According to LAK on r2SCAN geometries, an O atom (bonded to 3 In and 1 Zn; 3.68 Å from the defect) at interstitial H (charge +1; as a hydroxyl; nearest metals In at 2.5 Å, In at 2.7 Å, In at 2.7 Å, Zn at 2.7 Å and Ga at 2.7 Å) in amorphous InGaZnO4 (cooled at 3 K/ps) (remark: such values missed their lab check; a learned potential made the glass) has a ¹⁷O quadrupolar coupling constant C_Q of -2.47 MHz.